Computed values

Cu<sub>2</sub>HLu<sub>2</sub>O<sub>3</sub>SSe (space group #166) by r2SCAN+D4 → magnetic moment 0.00 μB per atom
intermetallic BaAg<sub>2</sub> (space group #191) by LDA → magnetic moment 0.00 μB per atom
NO<sub>3</sub>TaTi (space group #14) by HSE06 → magnetic moment 0.00 μB per atom
pyrochlore O<sub>7</sub>Ti<sub>2</sub>Y<sub>2</sub> by r2SCAN+U → magnetic moment 0.00 μB per atom
intermetallic La<sub>2</sub>RuSn (space group #62) by r2SCAN → magnetic moment 0.00 μB per atom
hexagonal O<sub>3</sub>Pm<sub>2</sub> by r2SCAN (remark: 4f moments left out) → magnetic moment 0.00 μB per atom
Ta<sub>14</sub>S<sub>29</sub> (tantalum sulfide) (space group #1) by r2SCAN+rVV10 → magnetic moment 0.00 μB per atom
As<sub>8</sub>CaCo<sub>3</sub>O<sub>16</sub> (space group #10) by r2SCAN → magnetic moment 0.11 μB per atom